Calculated properties

When CaCO3 (space group Pnma) (-1.6% biaxial strain in the (001) plane) is calculated with r2SCAN+D3(BJ), the conduction-band effective mass is 1.26 mₑ.

When AgKGeS3 (space group P21) is calculated with r2SCAN+D3(BJ), the conduction-band effective mass is 0.45 mₑ.

When Al4ZnMgO8 (space group F-43m) is calculated with SCAN, the conduction-band effective mass is 0.37 mₑ.

We ran GGA-PBE on CdZnS2 (space group P3m1) (at 6 GPa) and found that its conduction-band effective mass is 0.16 mₑ.

When ordered Ga0.75Al0.25P (space group P3m1) (uniaxial [0001] strain of -2%) is calculated with GGA-PBEsol, the conduction-band effective mass is 0.17 mₑ.

We ran GGA-PBEsol on SnTiSr2O6 (space group I4/m) (ε_biax = +1% in the (001) plane) and found that its conduction-band effective mass is 0.62 mₑ.

When NbKO2S (space group P4mm) is calculated with GGA-PBE (remark: doubtful), the conduction-band effective mass is 0.51 mₑ.

When TiSnSi2O8 (space group C2) is calculated with GGA-PBEsol (remark: doubtful: the cells may differ in a second way, such as a distortion that only some of them made, so their differences needn't come from the stated change), the conduction-band effective mass is 1.05 mₑ.

When ordered Sn0.5Si0.5O2 (space group C2) is calculated with DFT-LDA, the conduction-band effective mass is 0.62 mₑ.

When PbCdSSe (space group R3m) (under biaxial strain of +1.5% in the (11-20) plane, other dimensions fixed) is calculated with GGA-PBE, the conduction-band effective mass is 0.22 mₑ.

We ran RPBE on HfZrGeSnO8 (space group I-4) and found that its conduction-band effective mass is 0.48 mₑ.

We ran SCAN on ordered Cd0.2Zn0.8S (space group R3m) and found that its conduction-band effective mass is 0.19 mₑ.